Re3N (P-6m2), (0001) top surface, current along [11-20], single crystal with fully diffuse surfaces
functional: r2SCAN + a Boltzmann size-effect model
remark: not checked against measurements; its bulk resistivity comes from a calculation that missed its lab check
square-wire resistivity at 295 K (5 nm wide): 33.1 μΩ cm
square-wire resistivity at 295 K (10 nm wide): 24.8 μΩ cm
square-wire resistivity at 295 K (20 nm wide): 20.6 μΩ cm

non-crystalline HfO2 layer over a non-crystalline InGa3Zn2O8 underlayer, added F atom (bonded to 1 Ga at 1.92 Å, 1 Zn at 1.96 Å and 1 Hf at 2.60 Å; 0.8 Å into the amorphous InGa3Zn2O8 from the interface) at an O vacancy with added F (charge +1; 0.8 Å into the amorphous InGa3Zn2O8 from the interface) in a stack
functional: HSE06 ΔSCF
remark: atoms' shifts narrowly missed their lab check; one small model of the interface; includes a wider rearrangement of the stack
core-level F 1s binding energy (from the valence band maximum of amorphous InGa3Zn2O8, calibrated to one measured line): 683.37 eV

amorphous mixed oxide of indium, gallium and zinc in the atomic proportions 1:1:4, O atom (neighbours Ga at 1.84 Å (which has 4 O), Zn at 1.86 Å (3 O), In at 2.14 Å (5 O); 2.74 Å from the defect) at an O vacancy (charge +1; the missing O was bonded to 1 In and 3 Zn; nearest metals Zn at 1.7 Å, Zn at 1.7 Å, Zn at 1.9 Å, In at 2.4 Å and Ga at 3.6 Å)
functional: DFT (r2SCAN)
remark: a learned potential made the glass; this form is never the stable one in HSE06
net s spin on the atom (in its PAW sphere): 0.003 electrons
net p spin on the atom (in its PAW sphere): 0.049 electrons

TiF4 adsorbed on Al-terminated γ-TiAl(110)
functional: rev-vdW-DF2
zero-point energy change on adsorption: 0.01 eV
net Bader charge on the adsorbate: -2.13 e
work function change on adsorption (one adsorbate per 1.37 nm²): 0.26 eV
highest harmonic wavenumber of the adsorbate: 471 cm-1